Computed values

HSE06 run on ordered Mg6ZnIn1.5Ga0.5 in P-6 finished: theoretical E_g = 0.00 eV
PBE0 run on CuCd2AlTe4 in I-42m finished: theoretical E_g = 2.40 eV